At the transition-state theory on r2SCAN+rVV10 level, the reaction [C2H2N3]* + Ru(EtCp)2 → EtCp* + [C2H2N3]Ru(EtCp) (Ru(EtCp)2 = bis(ethylcyclopentadienyl)ruthenium) at a full inhibitor layer of 1,2,4-triazole (bound by triazole + OH* → C2H2N3* + H2O; 3.4 per nm²) on OH-terminated amorphous SiO2 (4.1 OH nm⁻²) (1.45 nm² supercell, gas pressure 10 Pa) (remark: not checked against measurements; one patch of a glass that a learned potential made; the by-product is still bonded; the slab has a lower form; with estimated vibrations) shows an Arrhenius-form activation energy for release of the gaseous product from the surface at 250 °C of 1.12 eV, a log10 of the prefactor of desorption of the gaseous product in s⁻¹ at 250 °C of 19.2 and a log10[k_des(product) (s⁻¹)] at 250 °C of 8.4.